Compound; Symmetry; Functional; Elastic constant C44 [GPa]; Poisson's ratio (Hill average); Longitudinal speed of sound in a polycrystal [km/s]; Transverse speed of sound in a polycrystal [km/s]; Elastic Debye temperature [K]
PdPt2Co; R-3m; EAM (force field); 57.89; 0.379; 4.538; 2.004; 280.5